{"compound": "4H-SiC", "space_group": "No. 186", "system": "C-site H, lattice site of multiplicity 2 and Wyckoff letter a, bonded to 4 Si, bond lengths averaging 1.89 Å", "method": "r²SCAN with HSE06 band edges", "remark": "a further charge may be stable", "highest stable charge [e]": 3, "lowest stable charge [e]": -1}
{"compound": "monoclinic HfO2", "system": "Hf-site Ni", "method": "r²SCAN with HSE06 band edges", "remark": "this method missed its lab check", "highest stable charge [e]": 2}
{"compound": "ZrO2", "space_group": "Pca21", "system": "interstitial Cu", "method": "r²SCAN with HSE06 band edges", "remark": "a lower state may be missing; the carriers may be the host's own; a further charge may be stable", "highest stable charge [e]": 3, "lowest stable charge [e]": -1}